Simulation summary

Formula	Space group	System	Theory	Maximum distance from P to its first-shell neighbors [angstrom]	Average strain perpendicular to the loading direction [%]
B2NP	No. 38	-4.5% uniaxial strain along [100]	PBE+D3(BJ)	2.015	0.663